Crystal & Symmetry & System & Theory & Remark & Engineering tensile strain at peak stress [%] \\
\hline
silicon(IV) oxide & P3121 & trigonal α-quartz lattice, stretched along [0001], other strains unconstrained & DFT (PBEsol) & not checked against measurements; in r2SCAN an instability sets in before the peak & 45 \\